Computed values

## Rh5Cu4 (#139)
MACE-MPA-0 (machine-learned potential) results
elastic constant C44: 105.7 GPa
Poisson's ratio (Hill average): 0.335
longitudinal speed of sound in a polycrystal: 5.054 km/s
transverse speed of sound in a polycrystal: 2.517 km/s
elastic Debye temperature: 354.6 K

## PtNiCu3Al5 (#99)
MACE-MPA-0 (machine-learned potential) results
elastic constant C44: 77.46 GPa
Poisson's ratio (Hill average): 0.411
longitudinal speed of sound in a polycrystal: 4.968 km/s
transverse speed of sound in a polycrystal: 1.935 km/s
elastic Debye temperature: 276.6 K

## YLi2Sn2 (#129)
PET-OMat-S (machine-learned potential) results
elastic constant C44: 28.55 GPa
Poisson's ratio (Hill average): 0.286

## MnFe5Al4 (#123)
SevenNet-l3i5 (machine-learned potential) results
elastic constant C44: 121.6 GPa
Poisson's ratio (Hill average): 0.299
longitudinal speed of sound in a polycrystal: 6.791 km/s
transverse speed of sound in a polycrystal: 3.638 km/s
elastic Debye temperature: 531.0 K